DFT results

* Ta2Ti2Si3Ge in Pm: PET-OMat-S (machine-learned potential) ΔEf -0.35 eV per atom
* NbMoN₂ in P3̄m1: PET-OMat-S (machine-learned potential) ΔEf -0.71 eV per atom